First-principles data

Formula; System; Functional; Remark; Result
Si₃Ge (space group P-4m2) with 12.5% of the Ge atoms replaced by Bi (1.5×10²¹ cm⁻³); long-range-ordered alloy, regularly spaced neutral dopants, constrained to the pristine r2SCAN cell, no SO coupling; TASK on r2SCAN geometries; "the same calculation in HSE06 missed its lab check; the sampled k-points may miss some valleys"; "optical effective mass for the same electron doping modelled by a uniform neutralising background instead of dopants 0.450 m_0; unscreened plasma energy ħω_p of the undoped host at the same electron density in jellium 2.15 eV"
hexagonal 2H-MoS₂ (P63/mmc) with Mo sites 2% occupied by V (3.7×10²⁰ dopants/cm³); bulk layered compound, periodic impurities in the neutral charge state, lattice vectors from r2SCAN+rVV10 before doping, SOC off; r2SCAN on r2SCAN+rVV10 geometries; the same calculation in HSE06 missed its lab check; "optical effective mass of the undoped host at the same hole concentration in the rigid-band approximation 0.785 m_0; unscreened ħω_p (undoped host, rigid bands, same hole concentration) 0.805 eV"
Si3Ge (P-4m2) with P on 2.08% of the Si sites (7.5×10²⁰ cm⁻³); ordered alloy, periodic array of neutral dopants, site beside 4 Si, at the undoped r2SCAN lattice, site symmetry -42m, no spin-orbit coupling; LAK on r2SCAN geometries; "the same calculation in HSE06 missed its lab check; another form is close in energy, and other methods may prefer it; the sampled k-points may miss some valleys"; "optical effective mass for the same electron doping modelled by a uniform neutralising background instead of dopants 0.456 m_0; unscreened plasma energy ħω_p of the undoped host at the same electron density in jellium 1.51 eV"
Si (Fd-3m) with B on 3.12% of the Si sites (1.5×10²¹ cm⁻³); periodic array of neutral dopants, at the undoped r2SCAN lattice, no spin-orbit coupling; HSE06 on r2SCAN geometries; this method missed its lab check; "optical effective mass of the undoped host at the same hole concentration in the rigid-band approximation 0.394 m_0; unscreened ħω_p (undoped host, rigid bands, same hole concentration) 2.33 eV"
substitutional Si_(1−x)As_x (Fd-3m, x = 3.12%, [As] = 1.5×10²¹ cm⁻³); periodic neutral impurities, r2SCAN lattice of the undoped host, spin-orbit coupling neglected; HSE06 on r2SCAN geometries; this method missed its lab check; "rigid-band conductivity effective mass of the pure host at the same free-electron density 0.359 m_0; bare plasma energy for the same number of electrons in the rigid bands of the undoped host 2.44 eV"
2H polytype of MoSe₂ (P63/mmc) with niobium replacing 12.5% of the molybdenum (2.0×10²¹ dopant atoms per cm³); bulk layered compound, periodic impurities in the neutral charge state, lattice vectors from r2SCAN+rVV10 before doping, SOC off; r2SCAN on r2SCAN+rVV10 geometries; "the same calculation in HSE06 missed its lab check; the sampled k-points may miss some valleys"; "optical effective mass for the same hole doping modelled by a uniform neutralising background instead of dopants 1.07 m_0; bare plasma frequency ω_p of the pristine host at equal hole density in a uniform neutralising background 1.61 eV"
hexagonal 2H-WS₂ (P63/mmc) with S sites 1.56% occupied by As (5.7×10²⁰ dopants/cm³); bulk layered compound, periodic impurities in the neutral charge state, lattice vectors from r2SCAN+rVV10 before doping, SOC off; LAK on r2SCAN+rVV10 geometries; the same calculation in HSE06 missed its lab check; "optical effective mass of the undoped host at the same hole concentration in the rigid-band approximation 0.744 m_0; unscreened ħω_p (undoped host, rigid bands, same hole concentration) 1.03 eV"
4H-SiC (P63mc) with B on 2.08% of the Si sites (1.0×10²¹ cm⁻³); periodic array of neutral dopants, site beside 4 C (hexagonal), at the undoped r2SCAN lattice, site symmetry 3m, no spin-orbit coupling; HSE06 on r2SCAN geometries; "this method missed its lab check; another form is close in energy, and other methods may prefer it"; "optical effective mass of the undoped host at the same hole concentration in the rigid-band approximation 1.03 m_0; unscreened ħω_p (undoped host, rigid bands, same hole concentration) 1.16 eV"